| compound | space group | case | functional | remark | result |
|---|---|---|---|---|---|
| ordered In0.5GaAl0.5O3 | Cm | under biaxial strain of +0.5% in the (001) plane | PBEsol | - | lattice parameter a 12.57 Å; length of lattice vector b 3.128 Å; c-axis lattice parameter 5.856 Å; D_calc 5.575 g/cm^3; average distance from each atom to its closest neighbor 1.859 Å; distance from indium to the closest atom in its first coordination shell 2.092 Å |
| Pb2SeTe | P3m1 | - | LDA | without LO-TO splitting | top zone-centre optical mode 125 1/cm |
| ordered MgSn0.5Si0.5N2 | I-4 | - | PBEsol+D3(BJ) | - | calculated minimum direct energy gap 2.480 eV |
| HfZrNbN3 | Imm2 | with the lattice vectors of HfTiNbN3 | PBEsol | - | density of states N(E) averaged over approximately EF ± 0.2 eV 0.306 states/eV per atom |